First-principles data

saddle-point configuration for an inward F hop at the Rh(100) surface, the most weakly bound atom of an adsorbed layer of 10.4 F atoms/nm² (6 per cell), with the others left on the surface, between its most stable site on the surface and that up to 2.15 Å deep by rev-vdW-DF2 (remark: the saddle leads to a state with another adatom moved) -> F height above the topmost atoms of the clean surface -0.10 angstrom, F–Rh NN distance 2.06 angstrom, distance d(F–F) to the nearest F 2.40 angstrom, shortest distance from this fluorine atom to another fluorine atom of the layer 2.40 angstrom, Bader charge on F -0.64 e